Calculated properties

When an ultrathin sheet of rhombohedral GeBiSbSe$_{4}$ (R3m) (layer number N = 1) is calculated with r²SCAN+rVV10 (remark: doubtful), the electron affinity is 4.7 eV.
When orthorhombic SnNiCu$_{2}$ (Cmcm) is calculated with RPBE, the DOS within ~0.2 eV of E$_{F}$ is 0.464 states/eV per atom.
We ran SCAN on PbGeCSi (R3m) and found that its DOS within ~0.2 eV of E$_{F}$ is 0.057 states/eV per atom.
We ran PW91 on the (100) surface of CaAgCoAs2 (I-4m2) (4.1 Å film) (remark: doubtful: it includes the strain energy of another functional's geometry) and found that its surface energy is 0.5 J/m^2.
When the (11$\bar{2}$0) facet of trigonal LaLi$_{3}$CSe (P3m1) (film thickness 6.1 Å) is calculated with DFT (PBE), the electron affinity is 2.2 eV.
We ran SevenNet-l3i5 (machine-learned potential) on rhombohedral Ga$_{3}$ScO$_{6}$ (R3) and found that its mean atomic volume is 11 Å³/atom.
When the (110) facet of chalcopyrite copper gallium diselenide (I$\bar{4}$2d) (film thickness 4.0 Å) is calculated with DFT-LDA (remark: doubtful: it includes the strain energy of another functional's geometry), the surface energy is 0.5 J/m^2.
When a neutral lithium-on-chromium antisite in orthorhombic Li$_{3}$CrO$_{4}$ (lithium chromate(V)) (Pmn2$_{1}$) (simulation box of 32 atoms) is calculated with r2SCAN meta-GGA, the net μ$_{spin}$ per cell is 1 μB and the max. atomic spin moment m$_{s}$ is 0.641 μB.
We ran DFT-LDA on the (100) facet of monoclinic Ti$_{5}$WC$_{6}$ (C2/m) (film thickness 6.4 Å) and found that its surface energy is 2.1 J/m^2.
When Hf3ZrN4 (Imm2) is calculated with r2SCAN meta-GGA (remark: doubtful: it includes the strain energy of another functional's geometry), the heat of formation is -2.0 eV/atom.
We ran optB88-vdW on a sheet of InGaS2 (P63mc) (3 layers) and found that its average electron effective mass is 0.21 mₑ.
When a (001) film of CaSi (about 8 Å thick, with Sr for the outermost Ca) is calculated with DFT (PBE), the DOS within ~0.2 eV of E$_{F}$ is 0.480 states/eV per atom.
We ran DFT-LDA on a (100) slab of Fe$_{3}$Mn$_{2}$ (film thickness ~10 Å, {211}-oriented with respect to the parent cubic axes, Co in place of the outermost Mn) and found that its spin polarization P close to the Fermi level is 2.99 % and its max. atomic spin moment m$_{s}$ is 0.922 μB.
When the (001) surface of alpha-MoSi2 (I4/mmm) (3.9 Å film) is calculated with WC, the work function Φ is 4.5 eV. When MoSi2 (I4/mmm) is measured, the work function is 4.73 eV.
When a neutral Cu interstitial in Ga5AlN6 (Cm) (36-atom cell, from the pure elements) is calculated with MACE-MPA-0 (machine-learned potential), the E$_{f}$ is 4.4 eV.
When Ge2MoSi2Ta (No. 38) is calculated with PET-MAD-S 1.6 (machine-learned potential), the mean atomic volume is 15 Å³/atom.
When the (110) surface of zinc-blende GaAs (F-43m) (10.2 Å film) is calculated with DFT (PBE), the ionization potential (IP) is 4.9 eV. In the lab, it shows an ionisation energy of 5.47 eV ((110) face, 300 K, photoelectric threshold).
We ran rev-vdW-DF2 on the (100) surface of Nb2Mo3 (C2/m) (19.4 Å film) and found that its surface energy is 3.2 J/m^2.
We ran DFT (PBEsol) on monoclinic Sn$_{3}$TiS$_{4}$Se$_{4}$ (C2/m) and found that its DOS within ~0.4 eV of E$_{F}$ is 0.294 states/eV per atom.
When orthorhombic Li$_{16}$BC$_{15}$ (Fmm2) is calculated with r²SCAN+D3(BJ), the max. atomic spin moment m$_{s}$ is 0.149 μB.
When an ultrathin sheet of monoclinic W$_{2}$S$_{3}$Se (Cm) (2L) is calculated with r2SCAN meta-GGA (remark: doubtful), the ionization potential (IP) is 4.9 eV.
When a neutral sulfur-on-molybdenum antisite in hexagonal VMoS$_{2}$Se$_{2}$ (P$\bar{6}$m2) (24-atom supercell, elemental reference states) is calculated with revPBE (remark: doubtful: it includes the strain energy of another functional's geometry), the E$_{f}$ is 5.9 eV.
When substitutional phosphorus on the sulfur site (site 5 of 5) in monoclinic Sn$_{4}$S$_{7}$Se (Pm) (7.14% P doping) is calculated with PBE+D3 (remark: doubtful: the moment doesn't fit the electron count, so bands are partly filled on this k-mesh), the net μ$_{spin}$ per cell is 0.630 μB and the max. atomic spin moment m$_{s}$ is 0.290 μB.
When the (110) facet of cubic CdCu$_{2}$Zr (Fm$\bar{3}$m) (film thickness 9.1 Å) is calculated with DFT (PBE), the work function Φ is 4.0 eV.